formula & space group & case & functional & result \\
\hline
nickel copper antimonide Ni$_5$CuSb$_2$ & R3m & R3m ordered phase, 25% dissimilar pairs & MACE-MPA-0 (machine-learned potential) & ΔH$_f$ 0.0 eV per atom \\
titanium vanadium chromium carbide TiV$_2$CrC$_4$ & R3m & (0001) in-plane biaxial strain of +0.75% & vdW-DF2 & N(E) within ~0.2 eV of E$_F$ 0.582 states/eV per atom \\